DFT results

Within scalar-relativistic MP2, an isolated pair of neutral C and Ir atoms (lowest electronic state found, head-on collision, by centre-of-mass energy) (remark: not checked against measurements; lacks spin-orbit coupling, which matters here) is found to have a r_min(E = 1 eV) of 1.245 Å, a r_min(E = 3 eV) of 1.218 Å, a r_min(E = 10 eV) of 1.144 Å, a r_min(E = 30 eV) of 1.019 Å and a r_min(E = 100 eV) of 0.833 Å.